{"formula": "Co-Pd compound Co3Pd", "sg": "P-6m2", "xc": "DFT-r2SCAN", "density of electronic states g(E) within roughly 0.2 eV on either side of the Fermi level [states/eV per atom]": 0.782, "mean magnitude of the group velocity on the Fermi surface [10⁵ m/s]": 3.624, "near-E_F spin polarization [%]": -66.18, "highest spin moment of any atom [μ_B]": 1.931}